At the PBEsol + spin-orbit coupling level, BaPtGe3 (I4mm) shows a temperature coefficient of resistivity at 300 K of 0.36 % per K, an electrical resistivity at 77 K of 3.5 μΩ cm, an electrical resistivity ρ at 300 K of a 8 nm wire oriented along the most favourable of the three axes of 41 μΩ cm, a current-weighted average electron MFP ⟨ℓ⟩ at 300 K of 9.4 nm, a transport relaxation time τ_tr (Drude model, 300 K) of 12 fs and an electronic thermal conductivity from the Wiedemann–Franz law at 300 K of 35 W/(m K). At the DFT-r2SCAN level, Ni2AlSi (P63/mmc) shows a temperature coefficient of resistivity at 300 K of 0.40 % per K, an electrical resistivity at 77 K of 0.55 μΩ cm, an electrical resistivity ρ at 300 K of a 8 nm wire oriented along the most favourable of the three axes of 15 μΩ cm, a current-weighted average electron MFP ⟨ℓ⟩ at 300 K of 20 nm, a transport relaxation time τ_tr (Drude model, 300 K) of 25 fs and an electronic thermal conductivity from the Wiedemann–Franz law at 300 K of 130 W/(m K). According to DFT-r2SCAN, half-Heusler MgPdSb has a temperature coefficient of resistivity at 300 K of 0.35 % per K, an electrical resistivity at 77 K of 1.8 μΩ cm, an electrical resistivity ρ at 300 K of a 8 nm wire oriented along the most favourable of the three axes of 23 μΩ cm, a current-weighted average electron MFP ⟨ℓ⟩ at 300 K of 12 nm, a transport relaxation time τ_tr (Drude model, 300 K) of 12 fs and an electronic thermal conductivity from the Wiedemann–Franz law at 300 K of 71 W/(m K). According to DFT-r2SCAN, TbCo2Si2 (I4/mmm) has a temperature coefficient of resistivity at 300 K of 0.40 % per K, an electrical resistivity at 77 K of 1.5 μΩ cm, an electrical resistivity ρ at 300 K of a 8 nm wire oriented along the most favourable of the three axes of 18 μΩ cm, a current-weighted average electron MFP ⟨ℓ⟩ at 300 K of 12 nm, a transport relaxation time τ_tr (Drude model, 300 K) of 22 fs and an electronic thermal conductivity from the Wiedemann–Franz law at 300 K of 56 W/(m K). According to DFT-r2SCAN, NiAs-type PtSn (P6_3/mmc) has a temperature coefficient of resistivity at 300 K of 0.35 % per K, an electrical resistivity at 77 K of 1.6 μΩ cm, an electrical resistivity ρ at 300 K of a 8 nm wire oriented along the most favourable of the three axes of 16 μΩ cm, a current-weighted average electron MFP ⟨ℓ⟩ at 300 K of 14 nm, a transport relaxation time τ_tr (Drude model, 300 K) of 12 fs and an electronic thermal conductivity from the Wiedemann–Franz law at 300 K of 96 W/(m K). At the DFT-r2SCAN level, Ti5Ge3 (P6_3/mcm) shows a temperature coefficient of resistivity at 300 K of 0.38 % per K, an electrical resistivity at 77 K of 6.9 μΩ cm, an electrical resistivity ρ at 300 K of a 8 nm wire oriented along the most favourable of the three axes of 46 μΩ cm, a current-weighted average electron MFP ⟨ℓ⟩ at 300 K of 4.4 nm, a transport relaxation time τ_tr (Drude model, 300 K) of 15 fs and an electronic thermal conductivity from the Wiedemann–Franz law at 300 K of 13 W/(m K). At the DFT-r2SCAN level, Ni2In3 (P-3m1) shows a temperature coefficient of resistivity at 300 K of 0.36 % per K, an electrical resistivity at 77 K of 1.2 μΩ cm, an electrical resistivity ρ at 300 K of a 8 nm wire oriented along the most favourable of the three axes of 20 μΩ cm, a current-weighted average electron MFP ⟨ℓ⟩ at 300 K of 22 nm, a transport relaxation time τ_tr (Drude model, 300 K) of 25 fs and an electronic thermal conductivity from the Wiedemann–Franz law at 300 K of 100 W/(m K). According to DFT-r2SCAN, Y2PdPt3Al2 (P3m1) has a temperature coefficient of resistivity at 300 K of 0.36 % per K, an electrical resistivity at 77 K of 3.3 μΩ cm, an electrical resistivity ρ at 300 K of a 8 nm wire oriented along the most favourable of the three axes of 29 μΩ cm, a current-weighted average electron MFP ⟨ℓ⟩ at 300 K of 8.3 nm, a transport relaxation time τ_tr (Drude model, 300 K) of 12 fs and an electronic thermal conductivity from the Wiedemann–Franz law at 300 K of 38 W/(m K). According to DFT-r2SCAN, InTi4N2S (P-6m2) has a temperature coefficient of resistivity at 300 K of 0.43 % per K, an electrical resistivity at 77 K of 2.5 μΩ cm, an electrical resistivity ρ at 300 K of a 8 nm wire oriented along the most favourable of the three axes of 40 μΩ cm, a current-weighted average electron MFP ⟨ℓ⟩ at 300 K of 4.9 nm, a transport relaxation time τ_tr (Drude model, 300 K) of 11 fs and an electronic thermal conductivity from the Wiedemann–Franz law at 300 K of 22 W/(m K). At the DFT-r2SCAN level, LaZn2 (Imma) shows a temperature coefficient of resistivity at 300 K of 0.34 % per K, an electrical resistivity at 77 K of 18 μΩ cm, an electrical resistivity ρ at 300 K of a 8 nm wire oriented along the most favourable of the three axes of 94 μΩ cm, a current-weighted average electron MFP ⟨ℓ⟩ at 300 K of 2.0 nm, a transport relaxation time τ_tr (Drude model, 300 K) of 4.3 fs and an electronic thermal conductivity from the Wiedemann–Franz law at 300 K of 8.9 W/(m K). At the DFT-r2SCAN level, TbAl2Si2 (P-3m1) shows a temperature coefficient of resistivity at 300 K of 0.39 % per K, an electrical resistivity at 77 K of 2.1 μΩ cm, an electrical resistivity ρ at 300 K of a 8 nm wire oriented along the most favourable of the three axes of 21 μΩ cm, a current-weighted average electron MFP ⟨ℓ⟩ at 300 K of 12 nm, a transport relaxation time τ_tr (Drude model, 300 K) of 14 fs and an electronic thermal conductivity from the Wiedemann–Franz law at 300 K of 48 W/(m K). According to DFT-r2SCAN, Sc2Zr2N3 (C2/m) has a temperature coefficient of resistivity at 300 K of 0.44 % per K, an electrical resistivity at 77 K of 3.0 μΩ cm, an electrical resistivity ρ at 300 K of a 8 nm wire oriented along the most favourable of the three axes of 63 μΩ cm, a current-weighted average electron MFP ⟨ℓ⟩ at 300 K of 6.2 nm, a transport relaxation time τ_tr (Drude model, 300 K) of 14 fs and an electronic thermal conductivity from the Wiedemann–Franz law at 300 K of 19 W/(m K). At the PBEsol + spin-orbit coupling level, Bi4InSe7 (P-3m1) shows a temperature coefficient of resistivity at 300 K of 0.34 % per K, an electrical resistivity at 77 K of 190 μΩ cm, an electrical resistivity ρ at 300 K of a 8 nm wire oriented along the most favourable of the three axes of 710 μΩ cm, a current-weighted average electron MFP ⟨ℓ⟩ at 300 K of 1.0 nm, a transport relaxation time τ_tr (Drude model, 300 K) of 1.6 fs and an electronic thermal conductivity from the Wiedemann–Franz law at 300 K of 0.90 W/(m K). At the DFT-r2SCAN level, Pt2SnSi2 (P63/mmc) shows a temperature coefficient of resistivity at 300 K of 0.36 % per K, an electrical resistivity at 77 K of 2.2 μΩ cm, an electrical resistivity ρ at 300 K of a 8 nm wire oriented along the most favourable of the three axes of 23 μΩ cm, a current-weighted average electron MFP ⟨ℓ⟩ at 300 K of 11 nm, a transport relaxation time τ_tr (Drude model, 300 K) of 11 fs and an electronic thermal conductivity from the Wiedemann–Franz law at 300 K of 59 W/(m K). According to DFT-r2SCAN, BaPd (Cmcm) has a temperature coefficient of resistivity at 300 K of 0.34 % per K, an electrical resistivity at 77 K of 8.3 μΩ cm, an electrical resistivity ρ at 300 K of a 8 nm wire oriented along the most favourable of the three axes of 58 μΩ cm, a current-weighted average electron MFP ⟨ℓ⟩ at 300 K of 30 nm, a transport relaxation time τ_tr (Drude model, 300 K) of 53 fs and an electronic thermal conductivity from the Wiedemann–Franz law at 300 K of 20 W/(m K). At the DFT-r2SCAN level, NbMo7 (P4/mmm) shows a temperature coefficient of resistivity at 300 K of 0.38 % per K, an electrical resistivity at 77 K of 0.68 μΩ cm, an electrical resistivity ρ at 300 K of a 8 nm wire oriented along the most favourable of the three axes of 18 μΩ cm, a current-weighted average electron MFP ⟨ℓ⟩ at 300 K of 15 nm, a transport relaxation time τ_tr (Drude model, 300 K) of 16 fs and an electronic thermal conductivity from the Wiedemann–Franz law at 300 K of 110 W/(m K). At the PBEsol + spin-orbit coupling level, Hf3Cu4Si2 (P-62m) shows a temperature coefficient of resistivity at 300 K of 0.37 % per K, an electrical resistivity at 77 K of 9.4 μΩ cm, an electrical resistivity ρ at 300 K of a 8 nm wire oriented along the most favourable of the three axes of 85 μΩ cm, a current-weighted average electron MFP ⟨ℓ⟩ at 300 K of 5.3 nm, a transport relaxation time τ_tr (Drude model, 300 K) of 16 fs and an electronic thermal conductivity from the Wiedemann–Franz law at 300 K of 12 W/(m K). According to DFT-r2SCAN, HfMo2 (Fd-3m) has a temperature coefficient of resistivity at 300 K of 0.37 % per K, an electrical resistivity at 77 K of 1.6 μΩ cm, an electrical resistivity ρ at 300 K of a 8 nm wire oriented along the most favourable of the three axes of 28 μΩ cm, a current-weighted average electron MFP ⟨ℓ⟩ at 300 K of 11 nm, a transport relaxation time τ_tr (Drude model, 300 K) of 15 fs and an electronic thermal conductivity from the Wiedemann–Franz law at 300 K of 60 W/(m K). At the DFT-r2SCAN level, TmPd2In (Fm-3m) shows a temperature coefficient of resistivity at 300 K of 0.34 % per K, an electrical resistivity at 77 K of 3.8 μΩ cm, an electrical resistivity ρ at 300 K of a 8 nm wire oriented along the most favourable of the three axes of 27 μΩ cm, a current-weighted average electron MFP ⟨ℓ⟩ at 300 K of 6.5 nm, a transport relaxation time τ_tr (Drude model, 300 K) of 7.5 fs and an electronic thermal conductivity from the Wiedemann–Franz law at 300 K of 43 W/(m K). At the PBEsol + spin-orbit coupling level, Ta4NbRh (Cmmm) shows a temperature coefficient of resistivity at 300 K of 0.36 % per K, an electrical resistivity at 77 K of 1.9 μΩ cm, an electrical resistivity ρ at 300 K of a 8 nm wire oriented along the most favourable of the three axes of 18 μΩ cm, a current-weighted average electron MFP ⟨ℓ⟩ at 300 K of 10 nm, a transport relaxation time τ_tr (Drude model, 300 K) of 16 fs and an electronic thermal conductivity from the Wiedemann–Franz law at 300 K of 57 W/(m K). According to PBEsol + spin-orbit coupling, Zr6RuSb2 (P-62m) has a temperature coefficient of resistivity at 300 K of 0.35 % per K, an electrical resistivity at 77 K of 18 μΩ cm, an electrical resistivity ρ at 300 K of a 8 nm wire oriented along the most favourable of the three axes of 61 μΩ cm, a current-weighted average electron MFP ⟨ℓ⟩ at 300 K of 1.7 nm, a transport relaxation time τ_tr (Drude model, 300 K) of 5.3 fs and an electronic thermal conductivity from the Wiedemann–Franz law at 300 K of 7.3 W/(m K). According to PBEsol + spin-orbit coupling, Hf2V3Ni (R-3m) has a temperature coefficient of resistivity at 300 K of 0.37 % per K, an electrical resistivity at 77 K of 9.4 μΩ cm, an electrical resistivity ρ at 300 K of a 8 nm wire oriented along the most favourable of the three axes of 67 μΩ cm, a current-weighted average electron MFP ⟨ℓ⟩ at 300 K of 2.3 nm, a transport relaxation time τ_tr (Drude model, 300 K) of 7.7 fs and an electronic thermal conductivity from the Wiedemann–Franz law at 300 K of 11 W/(m K). At the DFT-r2SCAN level, Nb3Te4 (P6_3/m) shows a temperature coefficient of resistivity at 300 K of 0.35 % per K, an electrical resistivity at 77 K of 90 μΩ cm, an electrical resistivity ρ at 300 K of a 8 nm wire oriented along the most favourable of the three axes of 170 μΩ cm, a current-weighted average electron MFP ⟨ℓ⟩ at 300 K of 1.3 nm, a transport relaxation time τ_tr (Drude model, 300 K) of 3.9 fs and an electronic thermal conductivity from the Wiedemann–Franz law at 300 K of 1.6 W/(m K). At the DFT-r2SCAN level, BaIn4 (I4/mmm) shows a temperature coefficient of resistivity at 300 K of 0.34 % per K, an electrical resistivity at 77 K of 6.1 μΩ cm, an electrical resistivity ρ at 300 K of a 8 nm wire oriented along the most favourable of the three axes of 55 μΩ cm, a current-weighted average electron MFP ⟨ℓ⟩ at 300 K of 12 nm, a transport relaxation time τ_tr (Drude model, 300 K) of 12 fs and an electronic thermal conductivity from the Wiedemann–Franz law at 300 K of 27 W/(m K). At the DFT-r2SCAN level, Er3Ni6Al2 (Im-3m) shows a temperature coefficient of resistivity at 300 K of 0.37 % per K, an electrical resistivity at 77 K of 8.1 μΩ cm, an electrical resistivity ρ at 300 K of a 8 nm wire oriented along the most favourable of the three axes of 94 μΩ cm, a current-weighted average electron MFP ⟨ℓ⟩ at 300 K of 6.1 nm, a transport relaxation time τ_tr (Drude model, 300 K) of 16 fs and an electronic thermal conductivity from the Wiedemann–Franz law at 300 K of 13 W/(m K). At the DFT-r2SCAN level, CrB-type scandium monosilicide shows a temperature coefficient of resistivity at 300 K of 0.41 % per K, an electrical resistivity at 77 K of 1.4 μΩ cm, an electrical resistivity ρ at 300 K of a 8 nm wire oriented along the most favourable of the three axes of 14 μΩ cm, a current-weighted average electron MFP ⟨ℓ⟩ at 300 K of 9.2 nm, a transport relaxation time τ_tr (Drude model, 300 K) of 17 fs and an electronic thermal conductivity from the Wiedemann–Franz law at 300 K of 41 W/(m K). At the DFT-r2SCAN level, LaRhIr (Imma) shows a temperature coefficient of resistivity at 300 K of 0.35 % per K, an electrical resistivity at 77 K of 7.5 μΩ cm, an electrical resistivity ρ at 300 K of a 8 nm wire oriented along the most favourable of the three axes of 60 μΩ cm, a current-weighted average electron MFP ⟨ℓ⟩ at 300 K of 6.5 nm, a transport relaxation time τ_tr (Drude model, 300 K) of 13 fs and an electronic thermal conductivity from the Wiedemann–Franz law at 300 K of 19 W/(m K). At the DFT-r2SCAN level, γ-Nb4N3 shows a temperature coefficient of resistivity at 300 K of 0.38 % per K, an electrical resistivity at 77 K of 5.3 μΩ cm, an electrical resistivity ρ at 300 K of a 8 nm wire oriented along the most favourable of the three axes of 46 μΩ cm, a current-weighted average electron MFP ⟨ℓ⟩ at 300 K of 3.4 nm, a transport relaxation time τ_tr (Drude model, 300 K) of 4.5 fs and an electronic thermal conductivity from the Wiedemann–Franz law at 300 K of 20 W/(m K). According to DFT-r2SCAN, LaCoNiAs2 (P4/nmm) has a temperature coefficient of resistivity at 300 K of 0.35 % per K, an electrical resistivity at 77 K of 6.8 μΩ cm, an electrical resistivity ρ at 300 K of a 8 nm wire oriented along the most favourable of the three axes of 41 μΩ cm, a current-weighted average electron MFP ⟨ℓ⟩ at 300 K of 4.8 nm, a transport relaxation time τ_tr (Drude model, 300 K) of 8.9 fs and an electronic thermal conductivity from the Wiedemann–Franz law at 300 K of 20 W/(m K). According to DFT-r2SCAN, Ir2ZrIn (I4/mmm) has a temperature coefficient of resistivity at 300 K of 0.35 % per K, an electrical resistivity at 77 K of 1.6 μΩ cm, an electrical resistivity ρ at 300 K of a 8 nm wire oriented along the most favourable of the three axes of 6.1 μΩ cm, a current-weighted average electron MFP ⟨ℓ⟩ at 300 K of 19 nm, a transport relaxation time τ_tr (Drude model, 300 K) of 20 fs and an electronic thermal conductivity from the Wiedemann–Franz law at 300 K of 83 W/(m K). According to DFT-r2SCAN, HoPtAl (Pnma) has a temperature coefficient of resistivity at 300 K of 0.36 % per K, an electrical resistivity at 77 K of 5.8 μΩ cm, an electrical resistivity ρ at 300 K of a 8 nm wire oriented along the most favourable of the three axes of 41 μΩ cm, a current-weighted average electron MFP ⟨ℓ⟩ at 300 K of 7.3 nm, a transport relaxation time τ_tr (Drude model, 300 K) of 12 fs and an electronic thermal conductivity from the Wiedemann–Franz law at 300 K of 23 W/(m K). According to PBEsol + spin-orbit coupling, LaPtGe2 (Cmcm) has a temperature coefficient of resistivity at 300 K of 0.35 % per K, an electrical resistivity at 77 K of 7.3 μΩ cm, an electrical resistivity ρ at 300 K of a 8 nm wire oriented along the most favourable of the three axes of 41 μΩ cm, a current-weighted average electron MFP ⟨ℓ⟩ at 300 K of 5.6 nm, a transport relaxation time τ_tr (Drude model, 300 K) of 8.4 fs and an electronic thermal conductivity from the Wiedemann–Franz law at 300 K of 20 W/(m K).